Formula & Space group & System & Functional & Remark & Result \\
\hline
zincblende aluminum arsenide & F$\bar{4}$3m & tantalum-for-aluminum substitution, charge +2, no free-carrier scattering & PBEsol (partly with r²SCAN force constants) + T-matrix and Boltzmann transport & the same calculation in r2SCAN missed its lab check on dopants that give free carriers; the defect's scattering is probably a little low; from a small supercell, whose images affect the defect strongly & threshold defect concentration (lowering the lattice thermal conductivity at 300 K by 10%) 1.6e+18 cm⁻³; threshold defect concentration (lowering the lattice thermal conductivity at 300 K by 50%) 2.8e+19 cm⁻³ \\
α-alumina & R$\bar{3}$c & bismuth-for-aluminum substitution, charge +2, no free-carrier scattering, averaged over directions & PBEsol (partly with r²SCAN force constants) + T-matrix and Boltzmann transport & the same calculation in r2SCAN missed its lab check on dopants that give free carriers; the defect's scattering is probably a little low; may not be converged in the phonon mesh & threshold defect concentration (lowering the lattice thermal conductivity at 300 K by 10%) 1.2e+19 cm⁻³; threshold defect concentration (lowering the lattice thermal conductivity at 300 K by 50%) 2.1e+20 cm⁻³ \\
hexagonal gallium nitride & - & aluminum interstitial defect, charge +1, no free-carrier scattering, averaged over directions & HSE06 (partly with r²SCAN force constants) + T-matrix and Boltzmann transport & the same calculation in r2SCAN missed its lab check on dopants that give free carriers; the defect's scattering is probably a little low; rough, as an atom is too loosely held to be harmonic & threshold defect concentration (lowering the lattice thermal conductivity at 300 K by 10%) 3e+18 cm⁻³; threshold defect concentration (lowering the lattice thermal conductivity at 300 K by 50%) 4.7e+19 cm⁻³ \\
4H-silicon carbide & - & titanium interstitial defect, 4H polytype, charge +2, 2 unpaired electrons, no free-carrier scattering, averaged over directions & r²SCAN + T-matrix and Boltzmann transport & this method missed its lab check on dopants that give free carriers; the defect's scattering is probably a little low; leaves out scattering by the defect's spin or reorientation & threshold defect concentration (lowering the lattice thermal conductivity at 300 K by 10%) 6.2e+18 cm⁻³; threshold defect concentration (lowering the lattice thermal conductivity at 300 K by 50%) 1e+20 cm⁻³ \\
bixbyite indium oxide & Ia$\bar{3}$ & manganese-for-indium substitution, C2-symmetric In site, charge +2, 2 unpaired electrons, no free-carrier scattering & r²SCAN + T-matrix and Boltzmann transport & this method missed its lab check on dopants that give free carriers; the defect's scattering is probably a little low; leaves out scattering by the defect's spin or reorientation; sensitive to a small gap between the defect's levels & threshold defect concentration (lowering the lattice thermal conductivity at 300 K by 10%) 7.4e+19 cm⁻³ \\
wurtzite zinc oxide & P6$_3$mc & iron interstitial defect, charge +3, 5 unpaired electrons, no free-carrier scattering, averaged over directions & PBEsol (partly with r²SCAN force constants) + T-matrix and Boltzmann transport & the same calculation in r2SCAN missed its lab check on dopants that give free carriers; the defect's scattering is probably a little low; leaves out scattering by the defect's spin or reorientation & threshold defect concentration (lowering the lattice thermal conductivity at 300 K by 10%) 5.2e+18 cm⁻³; threshold defect concentration (lowering the lattice thermal conductivity at 300 K by 50%) 7.9e+19 cm⁻³ \\
α-germanium & - & boron interstitial defect, charge -1, no free-carrier scattering & PBEsol (partly with r²SCAN force constants) + T-matrix and Boltzmann transport & the same calculation in r2SCAN missed its lab check on dopants that give free carriers; rough, as its electronic state depends on the k-points; the host's gap nearly or wholly closes in this functional; sensitive to a small gap between the defect's levels & threshold defect concentration (lowering the lattice thermal conductivity at 300 K by 10%) 6.1e+18 cm⁻³; threshold defect concentration (lowering the lattice thermal conductivity at 300 K by 50%) 1.1e+20 cm⁻³ \\
monoclinic gallium oxide & - & bromine-for-oxygen substitution, threefold (two octahedral Ga neighbors) O site, charge +1, no free-carrier scattering, averaged over directions & HSE06 (partly with r²SCAN force constants) + T-matrix and Boltzmann transport & the same calculation in r2SCAN missed its lab check on dopants that give free carriers; the defect's scattering is probably a little low & threshold defect concentration (lowering the lattice thermal conductivity at 300 K by 10%) 5.1e+19 cm⁻³; threshold defect concentration (lowering the lattice thermal conductivity at 300 K by 50%) 9.4e+20 cm⁻³ \\
ZB indium arsenide & - & lanthanum-for-indium substitution, neutral & r²SCAN + T-matrix and Boltzmann transport & this method missed its lab check; the host's gap nearly or wholly closes in this functional & threshold defect concentration (lowering the lattice thermal conductivity at 300 K by 10%) 1.6e+18 cm⁻³; threshold defect concentration (lowering the lattice thermal conductivity at 300 K by 50%) 5e+19 cm⁻³ \\
indium gallium zinc oxide & R3m & silver-for-zinc substitution, ordered model, charge +1, no free-carrier scattering, averaged over directions & HSE06 (partly with r²SCAN force constants) + T-matrix and Boltzmann transport & the same calculation in r2SCAN missed its lab check on dopants that give free carriers; the defect's scattering is probably a little low; the real, disordered material conducts heat much less well & threshold defect concentration (lowering the lattice thermal conductivity at 300 K by 10%) 2e+19 cm⁻³; threshold defect concentration (lowering the lattice thermal conductivity at 300 K by 50%) 5.6e+20 cm⁻³ \\
ZnTe & F-43m & P on Zn's site, charge +1, no free-carrier scattering & PBEsol (partly with r²SCAN force constants) + T-matrix and Boltzmann transport & the same calculation in r2SCAN missed its lab check on dopants that give free carriers; the defect's scattering is probably a little low; from a small supercell, whose images affect the defect strongly & threshold defect concentration (lowering the lattice thermal conductivity at 300 K by 10%) 1.4e+18 cm⁻³; threshold defect concentration (lowering the lattice thermal conductivity at 300 K by 50%) 3.1e+19 cm⁻³ \\
wurtzite InN & P63mc & Mo on In's site, charge +3, no free-carrier scattering, averaged over directions & r²SCAN + T-matrix and Boltzmann transport & this method missed its lab check on dopants that give free carriers; the defect's scattering is probably a little low; the change in the bonds probably reaches beyond the atoms calculated & threshold defect concentration (lowering the lattice thermal conductivity at 300 K by 10%) 4.4e+18 cm⁻³; threshold defect concentration (lowering the lattice thermal conductivity at 300 K by 50%) 7.3e+19 cm⁻³ \\